Simulation summary

Compound; Symmetry; System; Method; Remark; Result
α-aluminum(III) oxide; R-3c; Ru interstitial defect (Ru(i)), charge -1, spin 1/2, about C1 symmetry, nucleus: O with 3 Al at 1.80 to 1.97 Å, 2.77 Å from the atom with the most spin; HSE06; this charge is never the stable one; "principal component of A(¹⁷O) with the smallest absolute value -76.1 MHz; ¹⁷O principal hyperfine coupling constant (middle by magnitude) -76.3 MHz; principal component of A(¹⁷O) with the largest absolute value -99.6 MHz; core-polarization contribution to the ¹⁷O isotropic hyperfine coupling constant 4.88 MHz"
CHCCHCHCCH/Rh(100); -; -; detailed balance with unit sticking on RPBE//rev-vdW-DF2; the same calculation in rev-vdW-DF2 missed its lab check on binding energies; "log10(k_des/s⁻¹) at 200 °C -29.5; log10(k_des/s⁻¹) at 300 °C -20.7; log10(k_des/s⁻¹) at 400 °C -14.5"
hafnium zirconate (HfZrO4); Pc; La–Ti complex (La(Hf)–Ti(Hf)), ferroelectric orthorhombic phase with alternating (001) planes of Hf and Zr, q = -1; r2SCAN; -; "Bader charge on a single O atom at 3.2 Å from the defect centre -1.28 e; Bader charge on a single Zr atom at 3.4 Å from the defect centre 2.65 e; Bader charge on a single O atom at 3.7 Å from the defect centre -1.32 e; Bader charge on a single O atom at 3.8 Å from the defect centre -1.35 e; Bader charge on a single O atom at 3.9 Å from the defect centre -1.32 e; Bader charge on a single O atom at 4.0 Å from the defect centre -1.33 e"
reaction Ru(acac)2(CO)2* → Ru(acac)(CO)2* + acac* on Ru(0001); -; acac: acetylacetonate; harmonic transition-state theory on rev-vdW-DF2; "this method missed its lab check on barriers; a ligand is bound by another atom than usual; DFT didn't follow the whole path"; log₁₀(k_−1/s⁻¹), reverse step, per site with θ = 1 for each reacting adsorbate, T = 300 °C -7.0
monoclinic ZrO2(001), bare and reconstructed; -; recoil ejection of O from the surface, single recoil event of 12.44 eV, O knocked outward at 0° to the surface normal, starting 1.62 Å below the highest atom, 3 O-Zr bonds to the substrate, 1.07 nm² supercell at 0 K; r2SCAN molecular dynamics; -; "O kinetic energy perpendicular to the surface at 4.45 fs 11.70 eV; O kinetic energy perpendicular to the surface at 9.11 fs 10.26 eV; O kinetic energy perpendicular to the surface at 13.29 fs 8.50 eV; O kinetic energy perpendicular to the surface at 19.02 fs 5.86 eV; O kinetic energy perpendicular to the surface at 25.66 fs 4.65 eV; O kinetic energy perpendicular to the surface at 31.9 fs 3.53 eV"
amorphous In-Ga-O with In:Ga = 1:1; -; "13 O atoms (those within 4 Å of the defect) at an O vacancy holding one H (charge +1; as H on metal; the missing O was bonded to 1 In and 2 Ga; nearest metals Ga at 1.6 Å, In at 2.2 Å, Ga at 2.8 Å, In at 3.4 Å and Ga at 3.6 Å)"; r2SCAN; "not checked against measurements; a learned potential made the glass; includes a lasting rearrangement of the glass; without the cell's charged background, about 0.2 eV higher per unit of positive charge"; average defect-induced change in the initial-state O 1s binding energy of the same atoms 0.12 eV
alpha-quartz GeO2; P3121; Al on Ge's site next to Al on Ge's site, charge -1, spin 1/2, about C1 symmetry, nucleus: Ge with 4 O at 1.70 to 1.75 Å, 3.66 Å from the atom with the most spin; HSE06; the isotropic part lacks core polarization; "⁷³Ge A-tensor principal component with the smallest absolute value 0.82 MHz; ⁷³Ge A-tensor principal component (second largest in magnitude) 1.03 MHz; largest-magnitude principal value of the ⁷³Ge hyperfine tensor 1.06 MHz"
gaseous AsCl2(OiPr); -; name: dichloro(isopropoxy)arsine; B2GP-PLYP-D3(BJ)//ωB97X-D3(BJ); "not checked against measurements; the ion is at best metastable"; ionization energy (adiabatic) 9.69 eV
amorphous phase of In-Ga-Zn-O with 1:3:6 cation stoichiometry; -; "O atom (bonded to 1 Ga and 2 Zn; 3.39 Å from the defect) at interstitial H (charge -1; as a hydroxyl; nearest metals Zn at 2.4 Å, Ga at 2.4 Å, Ga at 2.6 Å, Ga at 2.8 Å and Zn at 3.1 Å)"; r2SCAN; "not checked against measurements; a learned potential made the glass; metals trap two of the electrons, and in HSE06 such forms are almost never as stable as charge +1; without the cell's charged background, about 0.2 eV higher per unit of positive charge; with the core hole its sign may differ"; "initial-state O 1s core-level binding energy shift relative to the O average in the defect-free film -0.29 eV; initial-state contribution to the O 1s binding energy shift, referenced to the same atom with no defect present 0.09 eV"
Ge(111) with top-site H termination (one H per top Ge atom) and 0.8 Cl per nm² substituted for H; -; removal of one surface atom as GeCl(g), 1.25 nm^2 surface supercell; rev-vdW-DF2//r2SCAN+rVV10; "not checked against measurements; an upper bound"; lowest removal energy found among the sites, with any ligands supplied by the surface 4.13 eV
amorphous phase of In-Ga-Zn-O with 1:3:2 cation stoichiometry; -; Ga atom (bonded to 4 O at 1.82 to 1.86 Å) (the highest in coupling of 3 such), no defects, quench #8; r2SCAN with semicore states; "such values missed their lab check; a learned potential made the glass"; C_Q (e²qQ/h) of ⁷¹Ga 17.3 MHz
aluminium (Al); Fm-3m; randomly distributed As_Al substitutional defects, concentration of 2.9 per 100 host sites; r2SCAN on PBEsol geometries; -; N(E_F) 0.38 states/(eV atom)
180° ferroelectric domain wall lying in the (11-20) plane of wurtzite Al0.667Mg0.167Zr0.167N; -; a-plane (armchair) inversion domain boundary, one random occupation of 240 lattice sites; r2SCAN+rVV10; -; "a_single-domain 3.244 angstrom; c-axis lattice parameter (single domain) 5.033 angstrom"
Si40O70 model of amorphous SiOₓ with x = 1.75; -; reaction Si-O + HCl → Si-Cl + H-O of one molecule with one Si-O bond, single bond of length 1.65 Å chosen for a low saddle-point energy, nearest neighbours 3 O and 1 Si for the attacked Si and 2 Si for the leaving O, angle at the latter 146°; r2SCAN+rVV10; the glass is a bond-switching model; "calculated band gap at Γ of the host cell before the molecule is added 5.02 eV; calculated zone-center band gap of the supercell with the intact molecule next to the reaction site 5.02 eV; calculated band gap E_g at Γ for the transition structure 4.95 eV; calculated Γ-point band gap of the product supercell 5.41 eV"
a-SiO2 (4.1 F/nm²); -; C atom (bonded to 3 H and C) of intact adsorbed BuNH2, adsorption density 0.69 nm⁻²; r2SCAN+rVV10; "one small patch, and a learned potential made the glass; the surface is metastable, as it has a lower form"; "d_C-H 1.09 angstrom; C–C bond length 1.52 angstrom; Δz above the uppermost heavy atom of the adsorbate-free surface 2.3 angstrom"
Ti2AlN; P63/mmc; F trapped at a vacancy of Al, F next to 3 Ti, including the vacancy's formation, F taken from HF with release of H2, removed Al referred to the pure element; PBEsol on rescaled r2SCAN geometries; not checked against measurements; "solution energy E_sol excluding zero-point energy 1.62 eV; heat of solution with the ZPE correction calculated in r2SCAN 1.57 eV"
Sn at the coincidence interface of Mo(110) with Ru(0001); -; one solute atom per 1.05 nm², matched at 15:16 surface cells, rotated by 24.7°, Ru strained by 3% and 0.9%; RPBE; "the same calculation in r2SCAN missed its lab check; an idealized interface, with no sites tried inside the Ru"; solute-induced change in the work of separation per solute atom in the Rice-Wang model, solute on the Mo side after fracture (negative = embrittling) -1.86 eV
gaseous Co(CO)2(NO)(NCMe); -; name: (acetonitrile)dicarbonyl(nitrosyl)cobalt; binary-encounter-Bethe (BEB) theory on G0W0 levels//ωB97X-D3(BJ); "not checked against measurements; spin-contaminated"; "maximum total electron ionization cross section σ_max 20.4 Å²; E(σ_max) for electron-impact ionization 93 eV"
pristine (110) face of RuAl; -; ordered monolayer of the amine C8H19N (R-NH2 → RNH2*, R = octyl), areal density 5.32 nm⁻², 2-molecule supercell; BEEF-vdW on rev-vdW-DF2 geometries; "this kind of calculation missed its lab check; r2SCAN+rVV10's magnetism here may be an artefact; such changes were mostly too negative; its size may be too small, as electrons may leak into the layer"; ΔΦ -3.06 eV
cyclo[CCHCHCHCHCH] adsorbed on Ru/Si-terminated CsCl-type RuSi(110) precovered with 12.3 Si per nm²; -; cell cross-section 0.97 nm^2; optB88-vdW//rev-vdW-DF2; "the same calculation in rev-vdW-DF2 missed its lab check on clean surfaces; the surface itself rearranges"; "E_form using CH4 gas and H2 gas as references 6.06 eV; ΔE_ads relative to the clean surface (positive = weaker adsorption) -0.10 eV"
amorphous phase of In-Ga-Zn-O with 1:4:1 cation stoichiometry; -; O atom (bonded to 1 In and 2 Ga at 1.85 to 2.12 Å), no defects, quench #3; LAK on r2SCAN geometries; "such values missed their lab check; a learned potential made the glass"; C_Q(¹⁷O) 5.09 MHz
rutile TiO2 with 1 Ti replaced by Pb and 2 by Ta in a supercell of 16 formula units; -; most stable ordering identified (P1), optimized at zero stress, undistorted rutile axes labeled so that a ≤ b; PBEsol; "the same calculation in r2SCAN+rVV10 missed its lab check; the rutile cell can't hold a distortion that may lower it; the cell is polar, so this may be a frozen ferroelectric's response; the gap is narrow, which makes responses unsure; undoped rutile TiO2 comes out much too soft"; "soft-mode fraction of the ionic dielectric constant along a 0.44; Δε_soft/ε_ion along b 0.36; ratio of the soft-mode dielectric strength to the ionic permittivity along c 0.49"
amorphous InGaZnO4 (cooled at 3 K/ps); -; "O atom (bonded to 2 In and 2 Ga; 2.77 Å from the defect) at interstitial H (charge -1; as a hydroxyl; nearest metals Zn at 2.5 Å, In at 2.6 Å, In at 2.7 Å, In at 2.7 Å and In at 2.7 Å)"; r2SCAN; "such values missed their lab check; a learned potential made the glass; metals trap two of the electrons, and in HSE06 such forms are almost never as stable as charge +1; includes a lasting rearrangement of the glass"; "C_Q(¹⁷O) -1.63 MHz; η_Q 0.26"
reaction W((CH3)3CN)2(N(CH3)2)2(g) + 2 Zn(C2H5)2(g) → W(s) + 2 Zn(g) + 2 CH3C(CH2)CH3(g) + 4 C2H4(g) + 4 HCN(g) + 7 H2(g); -; -; ωB97M(2) with measured sublimation enthalpies; the same calculation in ωB97M-V missed its lab check; enthalpy of reaction at 298 K 11.96 eV
amorphous phase of In-Ga-Zn-O with 2:1:3 cation stoichiometry; -; "O atom (bonded to 2 In and 1 Ga; 1.63 Å from the defect) at interstitial H (charge +1; as a hydroxyl; nearest metals In at 2.5 Å, In at 2.6 Å, Ga at 2.6 Å, Zn at 2.7 Å and In at 2.7 Å)"; r2SCAN; "not checked against measurements; a learned potential made the glass; without the cell's charged background, about 0.2 eV higher per unit of positive charge; with the core hole its sign may differ"; "initial-state O 1s core-level binding energy shift relative to the O average in the defect-free film 0.00 eV; initial-state contribution to the O 1s binding energy shift, referenced to the same atom with no defect present 0.38 eV"
HNMe2 adsorbed on graphite(0001); -; coverage 0.77 per nm², intact; r2SCAN+rVV10; -; "deformation energy of the substrate 0.00 eV; ΔE_def of the adsorbate 0.00 eV; adsorbate-surface interaction energy E_int at the adsorbed geometry -0.35 eV; non-local van der Waals contribution to the adsorption energy -0.24 eV"
4H-SiC(0001) with a monolayer of OH bonded atop the surface Si atoms, one per Si; -; reaction O-H* + TiCl4 → O-TiCl3* + HCl (first ligand exchange), slab area 0.98 nm² per cell; RPBE//r2SCAN+rVV10; "not checked against measurements; on the hexagonally stacked one of this polytype's two terraces"; "adsorption energy E_ads of the reactant (negative = exothermic) 0.23 eV; reaction energy with reactants and products at infinite separation 0.88 eV; reaction energy from separated reactants to separated products at the most favorable site found 0.62 eV; ΔE (separated reactants → adsorbed products, before desorption) 0.87 eV; desorption energy of the gas-phase product 0.01 eV"
additional B atom in a-Ru50Ta50; -; in one cell, at the highest saddle of the easiest endless path, with nearby atoms Ru 1.97, Ru 2.00, Ru 2.00, Ta 2.25, Ru 2.51 Å away; r2SCAN; a learned potential made the glass; "imaginary vibrational frequency of B in the fixed host, lowest of three modes 265 cm^-1; B vibrational frequency (host atoms fixed, middle of three modes) 694 cm^-1; vibrational frequency ν_max of B (highest of 3 modes, fixed host) 786 cm^-1"
bare monoclinic HfO2(001); -; "surface Hf atom (bonded to H and 6 O; 1.1 Å below the adsorbate-free surface's top heavy atom) beside reacted trisilylamine (split into H8NSi3 (on Hf and O) and H (on Hf)), coverage 0.95 per nm²"; HSE06 ΔSCF on r2SCAN+rVV10 geometries; "its lab check passed, but had no case like this; the surface is metastable, as it has a lower form; its calibration, in a metal, may not carry over; other products may be lower; less sure for a transition metal in a compound"; Hf 4f7/2 binding energy (referenced to the vacuum level of the adsorbate-free surface, calibrated to one measured line) 22.09 eV
the reaction SiH3CH3* → SiH2CH3* + H* on Co/Si-terminated CoSi(100) precovered with 3.4 CH2CHCH2 per nm²; -; 1.17 nm² cell; optB88-vdW//rev-vdW-DF2; "the same calculation in rev-vdW-DF2 missed its lab check on clean surfaces' barriers; the layer rearranges into a higher form than its reference, and a lower one may exist; the barrier may be too high, as the path starts above the reactants' lowest state"; "E_TS − E_IS, with the adsorbed reactant as initial state 0.41 eV; E_TS − E(separately adsorbed products) 0.36 eV"
gaseous ZrCl3(OSiH3); -; name: trichloro(siloxo)zirconium; binary-encounter-Bethe (BEB) theory on G0W0 levels//ωB97X-D3(BJ); not checked against measurements; "100 eV total electron ionisation (EI) cross-section 19.0 Å²; 200 eV total electron ionisation (EI) cross-section 14.9 Å²; 500 eV total electron ionisation (EI) cross-section 8.60 Å²; 1000 eV total electron ionisation (EI) cross-section 5.18 Å²"
diamond cubic elemental silicon; -; Au–Se complex (Au(Si)–Se(Si)), net magnetization 2 μB (q = +1), 1 μB (q = 0); HISS; the spin is unsure; "ΔQ in the one-dimensional configuration coordinate diagram (+1/0) 2.52 amu^½ Å; maximum displacement of any atom between the q = +1 and q = 0 geometries 0.13 angstrom"